First-principles data

DD-RSH-CAM run on MgO finished: theoretical Eg^dir − Eg (DD-RSH-CAM) = 0.00 eV
DD-RSH-CAM with spin-orbit coupling run on orthorhombic AcAlN₂ in P2₁2₁2₁, #19 finished: theoretical Eg^dir − Eg (DD-RSH-CAM) = 0.00 eV
DD-RSH-CAM with spin-orbit coupling run on orthorhombic Rb₂CuTaTe₄ in Fddd, #70 finished: theoretical Eg^dir − Eg (DD-RSH-CAM) = 0.31 eV
DD-RSH-CAM with spin-orbit coupling run on orthorhombic PbSnS₂ in Pmc2₁, #26 finished: theoretical Eg^dir − Eg (DD-RSH-CAM) = 0.36 eV
DD-RSH-CAM with spin-orbit coupling run on PbHfO4 in Cmmm finished: theoretical Eg^dir − Eg (DD-RSH-CAM) = 0.00 eV
DD-RSH-CAM with spin-orbit coupling run on rhombohedral NaNbO₃ in R3c, #161 finished: theoretical Eg^dir − Eg (DD-RSH-CAM) = 0.00 eV
DD-RSH-CAM run on monoclinic BeSiO₃ in Cc, #9 finished: theoretical Eg^dir − Eg (DD-RSH-CAM) = 0.04 eV
DD-RSH-CAM with spin-orbit coupling run on orthorhombic SiOSe in I2₁2₁2₁, #24 finished: theoretical Eg^dir − Eg (DD-RSH-CAM) = 0.16 eV
DD-RSH-CAM with spin-orbit coupling run on orthorhombic ZnBe₃Se₄ in Pmn2₁, #31 finished: theoretical Eg^dir − Eg (DD-RSH-CAM) = 0.11 eV
DD-RSH-CAM run on rhombohedral Mg₃Al₃N₅ in R3m, #160 finished: theoretical Eg^dir − Eg (DD-RSH-CAM) = 0.00 eV
DD-RSH-CAM with spin-orbit coupling run on rhombohedral GaAlS₂ in R3m, #160 finished: theoretical Eg^dir − Eg (DD-RSH-CAM) = 1.26 eV
DD-RSH-CAM run on rhombohedral Sc₂O₃ in R3̄c, #167 finished: theoretical Eg^dir − Eg (DD-RSH-CAM) = 0.17 eV
DD-RSH-CAM with spin-orbit coupling run on orthorhombic NaMgBr₃ in Pnma, #62 finished: theoretical Eg^dir − Eg (DD-RSH-CAM) = 0.00 eV
DD-RSH-CAM with spin-orbit coupling run on monoclinic PbSiF₆ in C2/c, #15 finished: theoretical Eg^dir − Eg (DD-RSH-CAM) = 0.00 eV
DD-RSH-CAM with spin-orbit coupling run on triclinic ZrTiNb₂O₆N₂ in P1̄, #2 finished: theoretical Eg^dir − Eg (DD-RSH-CAM) = 0.18 eV
DD-RSH-CAM with spin-orbit coupling run on trigonal BiGeAsO₆ in P312, #149 finished: theoretical Eg^dir − Eg (DD-RSH-CAM) = 0.04 eV
DD-RSH-CAM with spin-orbit coupling run on monoclinic NH₄In₄IBr₄ in P2₁/m, #11 finished: theoretical Eg^dir − Eg (DD-RSH-CAM) = 0.26 eV
DD-RSH-CAM with spin-orbit coupling run on HfTiNb2O6N2 in P-1 finished: theoretical Eg^dir − Eg (DD-RSH-CAM) = 0.10 eV
DD-RSH-CAM with spin-orbit coupling run on cubic Cd₄SeS₃ in P4̄3m, #215 finished: theoretical Eg^dir − Eg (DD-RSH-CAM) = 0.00 eV
DD-RSH-CAM with spin-orbit coupling run on NaMgBr2Cl in Pnma finished: theoretical Eg^dir − Eg (DD-RSH-CAM) = 0.00 eV
DD-RSH-CAM with spin-orbit coupling run on orthorhombic Li₂ZnAl₂(CN₂)₅ in C222, #21 finished: theoretical Eg^dir − Eg (DD-RSH-CAM) = 0.00 eV
DD-RSH-CAM run on hexagonal Ti₆O₉(BO₃)N in P6̄, #174 finished: theoretical Eg^dir − Eg (DD-RSH-CAM) = 0.32 eV
DD-RSH-CAM with spin-orbit coupling run on BaLa2ZnO5 in I4/mcm finished: theoretical Eg^dir − Eg (DD-RSH-CAM) = 0.26 eV
DD-RSH-CAM with spin-orbit coupling run on monoclinic BaSrPH in P2₁/c, #14 finished: theoretical Eg^dir − Eg (DD-RSH-CAM) = 0.28 eV
DD-RSH-CAM with spin-orbit coupling run on orthorhombic K₂NaTeSe₂Cl in Amm2, #38 finished: theoretical Eg^dir − Eg (DD-RSH-CAM) = 0.33 eV
DD-RSH-CAM run on orthorhombic TmAcSc₂O₆ in Pmc2₁, #26 (remark: 4f levels left out) finished: theoretical Eg^dir − Eg (DD-RSH-CAM) = 0.07 eV
DD-RSH-CAM with spin-orbit coupling run on monoclinic BaTeF₆ in P2₁, #4 finished: theoretical Eg^dir − Eg (DD-RSH-CAM) = 0.07 eV
DD-RSH-CAM with spin-orbit coupling run on tetragonal NaCuAl₂Te₄ in I4̄, #82 finished: theoretical Eg^dir − Eg (DD-RSH-CAM) = 0.00 eV
DD-RSH-CAM run on LiAl3P2S2 in P-4m2 finished: theoretical Eg^dir − Eg (DD-RSH-CAM) = 0.00 eV
DD-RSH-CAM with spin-orbit coupling run on orthorhombic InSe in Pnma, #62 finished: theoretical Eg^dir − Eg (DD-RSH-CAM) = 0.13 eV
DD-RSH-CAM with spin-orbit coupling run on rhombohedral ScRh₃O₆ in R3, #146 finished: theoretical Eg^dir − Eg (DD-RSH-CAM) = 0.08 eV
DD-RSH-CAM run on monoclinic LiVO₃ in Cc, #9 finished: theoretical Eg^dir − Eg (DD-RSH-CAM) = 0.01 eV